{"formula": "Zn5MgSTe2Se3", "sg": "Pm, no. 6", "xc": "LDA", "remark": "doubtful: it includes the strain energy of another functional's geometry", "mixing enthalpy with respect to Pm MgZn5SSe5 and Pm MgZn5STe5 [meV/atom]": 3.084}